Computed values

Task: estimate the r2SCAN result for vacancy-type Frank partial with interstitial B at its core, in Si (elemental silicon) (space group No. 227) (Burgers vector 1/3⟨111⟩, line along ⟨110⟩, fault plane (111), core structure: 5/7 ring, with every atom fourfold, one defect per 15.4 Å of line) (remark: this method missed its lab check).
Answer: dislocation binding energy with the Fermi level at the middle of the band gap, positive if attractive, defect charge +1 in the bulk and -1 at the dislocation core 2.30 eV, defect–dislocation interaction energy at defect charge q = +1, with attraction counted as positive 1.98 eV, defect–dislocation interaction energy at defect charge q = 0, with attraction counted as positive 2.55 eV and defect–dislocation interaction energy at defect charge q = -1, with attraction counted as positive 2.80 eV